First-principles data

According to HISS + transition-state theory with a kT/h prefactor, a near-interface Si dangling bond with two O and one Si back-bonds at SiO2 on Si(110) (1.4 Å into the amorphous SiO2 from interface 1, total charge 0, reaction: Si-H + HF → Si-F + H2) (remark: one path at one site in one model; the products have a lower arrangement; not checked against measurements) has a log10 of the ZPE-corrected reverse rate constant in s⁻¹ at 125 °C of -15.2 and a log10 of the ZPE-corrected reverse rate constant in s⁻¹ at 400 °C of -3.5. At the LAK on r²SCAN geometries level, an O atom (bonded to 2 In and 1 Ga; 3.82 Å from the defect) at interstitial H (charge -1; as a hydroxyl; nearest metals In at 2.6 Å, Ga at 2.6 Å, In at 2.6 Å, Ga at 2.9 Å and Ga at 3.3 Å) in amorphous oxide with a metal composition of In:Ga:Zn = 1:2:1 (remark: such values missed their lab check; a learned potential made the glass; metals trap two of the electrons, and in HSE06 such forms are almost never as stable as charge +1; includes a lasting rearrangement of the glass) shows a ¹⁷O quadrupolar coupling constant C_Q of 4.51 MHz. According to HSE06 (relaxed in HSE06), H_O in a-InZnO (In:Zn = 1:1) (12 sampled sites that can trap electrons, Fermi level at the conduction band minimum) (remark: a learned potential made the glass; not checked against measurements) has a percentage of sites whose stable charge state is +1 of 100 %. At the r²SCAN+rVV10//rev-vdW-DF2 level, the elementary step Ti(NH2)Br* → Ti(NH2)* + Br* at the N/Ti-terminated (100) surface of TiN (remark: this method puts whole depositions too far uphill) shows an energy of reaction with all species adsorbed separately of 1.43 eV.